Compound, Symmetry, Theory, Permittivity at 633 nm (ε1), Permittivity at 633 nm (ε2)
Ta4Ru5Zn, #123, r²SCAN, 16, 23